{"formula": "Ge4SSeTe2", "sg": "P2/m", "xc": "DFT-PBE", "remark": "doubtful: the gap is so narrow that the bands may be inverted", "m_e* [m_0]": 0.11}
{"formula": "alumotantite (AlTaO4)", "xc": "revTPSS", "theoretical E_gap [eV]": 3.46}
{"formula": "Na4SrTe2F2", "sg": "P4/mmm", "xc": "DFT (LDA)", "m_e* [m_0]": 0.33}
{"formula": "ordered Ga0.4Al0.6As", "sg": "I-4m2", "case": "6 GPa", "xc": "PBE+D3", "remark": "doubtful", "m_e* [m_0]": 0.36}